First-principles data

Be₃ZnS₃Se [No. 156] by r²SCAN => formation energy -1.06 eV/atom
BaYAu₂ [No. 123], on the lattice of BaCaAu2 by r²SCAN (remark: doubtful) => density of states within about 0.2 eV of the Fermi level 0.716 states/eV per atom, mean Fermi velocity 5.041 10⁵ m/s
Hf₂PtSi₂ [No. 71] by r²SCAN => volume 16.4 Å³/atom
GeSi₆C [No. 160], at 15 GPa by r²SCAN => lowest optical phonon at the zone centre (negative if imaginary) 74.22 cm⁻¹